Calculated properties

tungsten ditelluride, Se dopant on a Te site in a sheet, dopant: Se, 4.17% | HSE | height between the outermost atoms 3.707 Å | mean distance from the doped site to its 3 nearest neighbours 2.529 Å | change in area per atom -0.567 %
MgCdZn2Se4 (space group Pmm2), neutral Se vacancy (next to 2 Cd and 2 Zn), 32-atom cell, from the pure elements | r²SCAN | formation energy 3.20 eV
PtSbSe (space group Pmn2_1), (100) facet, 10.2 Å thick layer | optB88-vdW | work function 4.77 eV
K2PtSeTe (space group C2/m) | PET-OMAD-S (machine-learned potential) | bulk modulus 26 GPa
Al4C5Zr2 (space group R-3m) | HSE12s | density of states within about 0.4 eV of the Fermi level 0.107 states/eV per atom
CaCuMg (space group P4/nmm), Au dopant on a Cu site, dopant: Au, 25% | BEEF-vdW | density of states within about 0.4 eV of the Fermi level 0.574 states/eV per atom
C4HfNZr4 (space group I4/mmm), (110) facet, 7.0 Å thick layer | HSEsol | calculated band gap 0.00 eV
Mg2Zr2Cd (space group I4/mmm) | SG4 | volume 21.4 Å³ per atom
AuC3Co3Pd2Y6 (space group C2/m) | PET-OMat-S (machine-learned potential) | transverse speed of sound in a polycrystal 2.706 km/s | elastic Debye temperature 343.6 K
cubic aluminum nitride (space group F-43m), Mn dopant on an Al site, 1 in every 27 substituted | PBEsol+DMFT | largest lasting moment of a d shell in the paramagnet 3.781 μB | largest instantaneous moment of a d shell 3.891 μB
Ca4LaTe8Y3 (space group R-3m), Se dopant on a Te site (next to 3 Ca, 1 La and 2 Y), 1 in every 16 substituted | GGA-PBEsol | density of states within about 0.4 eV of the Fermi level 0.425 states/eV per atom
SiTiW (space group Pnma), (100) facet, 10.0 Å thick layer | r²SCAN | mean distance to the nearest neighbour 2.499 Å | distance between the film's outermost nuclei 8.867 Å | shortest distance between two atoms 2.393 Å
zirconium tritelluride (space group P2_1/m), P dopant on a Te site (site 3 of 3), 1 in every 24 substituted | DFT-LDA | density of states within about 0.4 eV of the Fermi level 0.365 states/eV per atom
U3O8 (space group Cmmm), (100) surface, 3.5 Å film | GGA-PBEsol | net magnetic moment 0.18 μB per atom
Be3O4Zn (space group I-42m), (100) facet, 8.0 Å thick layer | HISS | calculated smallest direct gap 2.673 eV
Co2MgZr3 (space group P4/mmm), (101) facet, 11.8 Å thick layer | HSE | calculated band gap 0.00 eV
Mg2Pb2S5Sn (space group R3m) | r²SCAN | formation energy -0.97 eV per atom
Co4P2Zr (space group P4_2/mnm) | GGA-PBEsol | lattice constant a 6.815 Å | lattice constant c 3.492 Å
Mg7NiO8 (space group P4/mmm), In dopant on a Mg site (site 3 of 4), 1 in every 28 substituted | GGA-PBEsol | substitution energy 3.53 eV
Ni2CuAl2 (space group R3m), (11-20) surface, 6.7 Å film | GGA-PBEsol | work function 4.46 eV
AuGaSe2 (space group P4_2/m), (101) facet, 13.2 Å thick layer | HSEsol | ionization potential 6.59 eV
RbAg2FeV2O8 (space group P-3), neutral Rb-on-Ag antisite, 42-atom cell, from the pure elements | GGA-PBEsol (remark: not the ground state) | formation energy -2.12 eV
Al4Fe7Ga (space group P-3m1) | DFT-LDA (remark: doubtful: it includes the strain energy of another functional's geometry) | formation energy -0.23 eV per atom
ZrS3, sheet | rev-vdW-DF2 | electron affinity 4.86 eV
ScMn6GaGe5 (space group P-6m2), neutral Ge vacancy (site 1 of 4), 39-atom cell | r²SCAN | mean outward shift of the defect site's first shell of neighbours -0.013 Å | largest shift of a host atom 0.093 Å
TiNb (space group I4/mmm), neutral Ti-on-Nb antisite (site 2 of 2), 32-atom cell, Ti-rich | r²SCAN | formation energy 0.10 eV
Sc2ZrIn (space group I4/mmm), (100) surface, 10.9 Å film | GGA-PBEsol | density of states within about 0.2 eV of the Fermi level 1.579 states/eV per atom
IrLa3Ni2Zn3, slab model of the (10-10) surface, thickness: approx. 12 Å, indexing: ordered cell | GGA-PBEsol | density of states within about 0.2 eV of the Fermi level 0.726 states/eV per atom
CuZn7Zr8 (space group Cmmm), intermediate pair | CHGNet 0.3.0 (machine-learned potential) | interaction energy of the pair (negative for attraction) 0.017 eV
HfCoSi (space group Pnma) | PBEsol+DMFT | largest lasting moment of a d shell in the paramagnet 0.162 μB | largest instantaneous moment of a d shell 1.405 μB | mass enhancement of the quasiparticles 1.213
Co2Y2Zn (space group P4/mbm) | GGA-PBEsol | lattice constant a 6.687 Å | lattice constant c 3.949 Å
ordered MgS0.5Te0.5 (space group I-42d), (110) facet, 10.7 Å thick layer | TPSS | ionization potential 5.82 eV